DFT results

Q: What does r2SCAN give for F_O in low-density a-InGaZnO₄ (5.53 g/cm³) (fourfold O site in the pristine host, with Ga at 1.90 Å, Zn at 2.02 and 2.12 Å, and In at 2.11 Å) (remark: a learned potential made the glass; not checked against measurements; one site in one model; it settled at another place or with other bonds)?
A: The Fermi level, counted upwards from the conduction band minimum, at which the ion takes two electrons and parts into a neutral O vacancy and a distant ion (charge +1) is 0.61 eV.